DFT results

1. quartz (silica) in P3₂21, interstitial K, charge +1, atom: Si with 4 O at 1.59 to 1.64 Å, 3.0 Å from the defect: r²SCAN net Bader charge on Si in the ground state 3.23 e, Si Bader charge variation ΔQ with respect to the perfect lattice 0.00 e
2. SiH3N(CH3)2 adsorbed on W(110): detailed balance with unit sticking on optB88-vdW//rev-vdW-DF2 (remark: the same calculation in rev-vdW-DF2 missed its lab check on binding energies) desorption rate constant at 200 °C, log10(k/s⁻¹) -13.6, desorption rate constant at 300 °C, log10(k/s⁻¹) -7.9, desorption rate constant at 400 °C, log10(k/s⁻¹) -4.0
3. the gas-phase dissociation NbF2⁻ → NbF⁻ + F: ωB97M-V//ωB97X-D3(BJ) (remark: not checked against measurements; a ground state's spin is unsure) fragmentation energy at 0 K 6.77 eV
4. clean TiN (100) facet, reaction Ru(EtCp)2 → C14H17Ru* + H* (by C-H scission, on the surface's metal atoms; Ru(EtCp)2 = bis(ethylcyclopentadienyl)ruthenium) at a full inhibitor layer of isopropanol (bound by iPrOH → C3H7O* + ½ H2; 5.0 per nm²), less one molecule per cell,, in-plane cell area 1.78 nm², pressure of the gas 10 Pa: transition-state theory on r²SCAN+rVV10 (remark: not checked against measurements; assumes that the H is carried off; with estimated vibrations) log10 of the net turnover frequency in s⁻¹ at 150 °C, neglecting competing reactions -17.0, log10 of the net turnover frequency in s⁻¹ at 250 °C, neglecting competing reactions -13.9, log10 of the net turnover frequency in s⁻¹ at 350 °C, neglecting competing reactions -11.8
5. N_O in a-InGaZnO₄ (cooling rate 3 K/ps), O site, original bond lengths Ga–O 1.85 Å, Zn–O 1.96 Å, In–O 2.16 and 2.38 Å: HSE06 (relaxed in HSE06) (remark: a learned potential made the glass; not checked against measurements, and a related check on crystals missed; one site in one model) V_O filling energy per ½N₂ (charge 0 vacant, -1 occupied, ε_F at the CBM, negative if energy is released) -0.36 eV, V_O filling energy per ½N₂ (charge +2 vacant, -1 occupied, ε_F at the CBM, negative if energy is released) -2.06 eV
6. reaction AlH(N(CH3)3)* → Al(N(CH3)3)* + H* on Al-terminated RuAl(100): rev-vdW-DF2 (remark: this method missed its lab check) activation barrier relative to the adsorbed reactant 0.92 eV
7. gas-phase dissociation ZrF4(NHMe2) → ZrF4 + HNMe2: ωB97M-V//ωB97X-D3(BJ) (remark: not checked against measurements) bond cleavage energy at 0 K 1.14 eV
8. the reaction SiH2F2* → SiH2F* + F* on Ni/Si-terminated NiSi(111): RPBE//rev-vdW-DF2 apparent activation energy relative to the gas-phase reactant 0.89 eV
9. O⁻ production by DEA to gas-phase WOCl with WCl as the neutral fragment: B2GP-PLYP-D3(BJ)//ωB97X-D3(BJ) (remark: not checked against measurements) minimum energy thermochemically required for the reaction at 0 K 6.40 eV
10. Al in Fm-3m, interstitial H, another low site, H next to 6 Al, 1.99 Å from the nearest ideal Al site: r²SCAN+rVV10 on rescaled r²SCAN geometries (remark: not checked against measurements) ZPE-uncorrected site energy measured from the r2SCAN-preferred hydrogen site (4-fold coordinated by aluminum) 0.11 eV
11. H-covered Si(110) surface, apart from the reacting sites, reaction GeCl4(g) → GeCl3* + Cl* (dissociative adsorption) at two bonded surface atoms (bare Si and bare Si), periodic surface cell, 1.25 nm²: r²SCAN+rVV10 ZPE contribution to the surface reaction barrier E_a, referenced to the adsorbed reactant 0.00 eV, zero-point energy correction to the transition-state energy relative to the separated reactants 0.01 eV, zero-point energy correction to the adsorption energy before reaction 0.01 eV, zero-point energy correction to the reaction energy from the separated reactants to the product 0.05 eV
12. β-Si3N4(0001) with 6.0 NH2 and 6.0 NH per nm², etch step (*N)2(*NH)SiH + H2O(g) → (*N)2(*NH)Si(OH) + H2(g) (H2O replacing H), 1.50 nm² cell: transition-state theory on HSE06-D3(BJ)//r²SCAN+rVV10 (remark: r2SCAN+rVV10 missed its lab check on barriers) log10 of the forward rate per vacant site (s⁻¹) from the gas at a reactant partial pressure of 1 Torr and 25 °C -24.5, log10 of the forward rate per vacant site (s⁻¹) from the gas at a reactant partial pressure of 1 Torr and 250 °C -13.0, log10 of the forward rate per vacant site (s⁻¹) from the gas at a reactant partial pressure of 1 Torr and 600 °C -6.8, log base 10 of the per-second reaction rate constant of the adsorbed species at 25 °C -22.2, log base 10 of the per-second reaction rate constant of the adsorbed species at 250 °C -7.1, log base 10 of the per-second reaction rate constant of the adsorbed species at 600 °C 0.9